Simulation summary

HfZrSe$_{3}$S, 2D sheet by PBEsol => formation energy -1.39 eV/atom
Mg$_{4}$ZnO$_{5}$ (I4/m) by SevenNet-l3i5 (machine-learned potential) => formation energy -2.43 eV/atom
PtMo$_{3}$Te$_{8}$ (Pmm2) by vdW-DF (remark: doubtful: it includes the strain energy of another functional's geometry) => formation energy -0.05 eV/atom
Be3ZnS2Se2 (R3m) by WC (remark: doubtful: it includes the strain energy of another functional's geometry) => formation energy -0.79 eV/atom